DFT results

monoclinic Ca<sub>2</sub>Mg<sub>10</sub>Al<sub>3</sub>Ga in C2, no. 5 | PET-OMat-S (machine-learned potential) | Debye temperature from elastic wave velocities: 310.3 K